First-principles data

Am(HF)(BF4)2F [P21/m] / r2SCAN / electron occupation of the 6d subshell per americium atom 0.9 / DOS-weighted average of E − E_VBM over occupied Am 6d states -5.90 eV / electron occupation of the 5f subshell per americium atom 6.1 / DOS-weighted average of E − E_VBM over occupied Am 5f states -0.49 eV / electron occupation of the 2p subshell per boron atom 0.8 / DOS-weighted average of E − E_VBM over occupied B 2p states -7.65 eV
PtPd2Ge [P4/mmm] / r2SCAN / electron occupation of the 4d subshell per palladium atom 9.3 / barycentre of the filled part of the Pd 4d band referenced to the Fermi energy -3.12 eV / electron occupation of the 5d subshell per platinum atom 9.0 / barycentre of the filled part of the Pt 5d band referenced to the Fermi energy -3.37 eV / electron occupation of the 4s subshell per germanium atom 1.5 / barycentre of the filled part of the Ge 4s band referenced to the Fermi energy -8.86 eV
Zn2RaP2 [I4/mmm] / r2SCAN / electron occupation of the 3d subshell per zinc atom 10 / DOS-weighted average of E − E_VBM over occupied Zn 3d states -7.38 eV / electron occupation of the 3p subshell per phosphorus atom 4.8 / DOS-weighted average of E − E_VBM over occupied P 3p states -2.67 eV
ZrAgTlTeSeS [P2_1/m] / r2SCAN+rVV10 / electron occupation of the 3p subshell per sulfur atom 4.6 / barycentre of the filled part of the S 3p band referenced to the Fermi energy -4.06 eV